We ran r²SCAN+rVV10 on the ligand transfer F* + Sn(acac)2 → acac* + SnF(acac), which hands acac to the added Zr atom (originally bonded to 6 F) on β-ZrF4(100) with one added ZrF4 unit (1.54 nm² cell) (remark: not checked against measurements) and found that its reaction energy (from the separated reactants to the separated products, in the surface's lowest form found) is -1.08 eV. When the reaction Ti(CH3)Cl3* + H* → Ti(CH3)Cl2* + HCl* on the Si/Ti-terminated Ti5Si3(0001) surface is calculated with rev-vdW-DF2 (remark: this method puts whole depositions too far uphill; the program warned about an electronic state), the reaction energy (each species adsorbed separately) is 1.79 eV. When the etch step (*Ge)2GeF2 + Br2(g) → (*Ge)GeBrF2 + *GeBr (Br2 breaking the Ge-Ge back bond; once the site has reacted with 1 F2) on Ge(111) with every top Ge atom bearing a single F (A = 1.25 nm² per surface cell) is calculated with r²SCAN+rVV10 (remark: not checked against measurements; an adsorbed atom starts beneath the surface; other bonds change too), the reaction energy (from the separated reactants to the product, at the best site found) is -1.03 eV. When the reaction HI* → H* + I* on Ru(0001) precovered with 1.3 hfac per nm² (1.59 nm² cell, hfac: hexafluoroacetylacetonate) is calculated with RPBE//rev-vdW-DF2 (remark: not checked against measurements), the reaction energy (each species adsorbed separately) is -2.16 eV. We ran RPBE//rev-vdW-DF2 on the reaction AlH(Me-amd)* → AlH* + Me-amd* on Al-terminated NiAl(100) (Me-amd: N,N'-dimethylacetamidinate) (remark: this method puts whole depositions too far uphill) and found that its reaction energy (each species adsorbed separately) is -0.43 eV. When NH3* → NH2* + H* on Rh(211) precovered with 1.7 hfac nm⁻² (1.78 nm² cell, hfac: hexafluoroacetylacetonate) is calculated with r²SCAN+rVV10//rev-vdW-DF2 (remark: not checked against measurements; the layer has a lower arrangement that the search missed; the search may have missed a lower arrangement of the layer; the slab's lower magnetic state isn't used), the reaction energy (each species adsorbed separately) is 0.00 eV. When the reaction In-O + HBr → In-Br + H-O of one molecule with one In-O bond in vitreous InGaZnO4 (one reaction site selected for a low transition state, bond length 2.09 Å, 5 O on the attacked In, 1 Zn and 2 In on the leaving O, angles to that bond at O of 93° and 132°) is calculated with PBE0-D3(BJ) on r²SCAN+rVV10 geometries (remark: the same calculation in r2SCAN+rVV10 missed its lab check on reaction energies; a learned potential made the glass; other bonds change too; the search is unsure in glasses with a metal; the molecule falls apart with no barrier; includes a lasting rearrangement of the glass), the reaction energy (from the free gas and the empty glass, negative if favourable) is -0.50 eV. We ran RPBE//rev-vdW-DF2 on the reaction Al(C2H5)2(acac)* → Al(C2H5)2* + acac* on Al/Cu-terminated θ-CuAl2(101) (acac: acetylacetonate) (remark: this method puts whole depositions too far uphill) and found that its reaction energy (each species adsorbed separately) is -0.22 eV. When HfH(NH2)Cl2* dissociation to HfH(NH2)Cl* + Cl* on the HfN(100) surface exposing both Hf and N is calculated with rev-vdW-DF2 (remark: this method puts whole depositions too far uphill), the reaction energy (each species adsorbed separately) is 0.75 eV. We ran optB88-vdW//rev-vdW-DF2 on the reaction PtF2* → PtF* + F* on Pt(111) (remark: this method puts whole depositions too far uphill) and found that its reaction energy (each species adsorbed separately) is 0.04 eV. When the reaction Si-O + H2 → Si-H + H-O of one molecule with one Si-O bond in Si44O66 model of amorphous SiOₓ with x = 1.5 (scission of a representative 1.6 Å bond, with 4 O around the attacked silicon and 2 Si subtending 156° at the leaving oxygen) is calculated with r²SCAN+rVV10 (remark: this method missed its lab check on reaction energies; the glass is a bond-switching model; the attacked bond doesn't fully break), the reaction energy (from the free gas and the empty glass, negative if favourable) is 1.58 eV. When the reaction Ti(HN(CH3)2)(N(CH3)2)(NH2)(Cp)* → Ti(N(CH3)2)(NH2)(Cp)* + HN(CH3)2* on N/Ti-terminated TiN(100) is calculated with optB88-vdW//rev-vdW-DF2 (remark: this method puts whole depositions too far uphill), the reaction energy (each species adsorbed separately) is -1.49 eV. We ran rev-vdW-DF2 on r²SCAN+rVV10 geometries on the reaction As-Se + NH3 → As-NH2 + H-Se of one molecule with one As-Se bond in vitreous As2Se3 (at one 2.43 Å bond selected for low transition-state and product energies, attacked As coordinated by 3 Se, leaving Se by 2 As, As–Se–As angle 91°) (remark: the same calculation in r2SCAN+rVV10 missed its lab check on reaction energies; a learned potential made the glass) and found that its reaction energy (from the free gas and the empty glass, negative if favourable) is 0.47 eV. We ran optB88-vdW//rev-vdW-DF2 on the surface reaction Co(CH3CH(CH3)NCHCNCH(CH3)CH3)_ads → Co_ads + CH3CH(CH3)NCHCNCH(CH3)CH3_ads on Co/Si-terminated CoSi2(110) (remark: this method puts whole depositions too far uphill) and found that its reaction energy (each species adsorbed separately) is -0.70 eV. When the reaction CH2CHCC* → CHCHCC* + H* on Al/Ru-terminated RuAl(110) is calculated with RPBE//rev-vdW-DF2 (remark: not checked against measurements), the reaction energy (each species adsorbed separately) is -0.29 eV. We ran RPBE//rev-vdW-DF2 on the reaction Mo((CH3)3CN)2(N(CH3)2)* → Mo((CH3)3CN)2* + N(CH3)2* on Si-terminated Mo5Si3(110) (remark: this method puts whole depositions too far uphill) and found that its reaction energy (each species adsorbed separately) is -1.03 eV.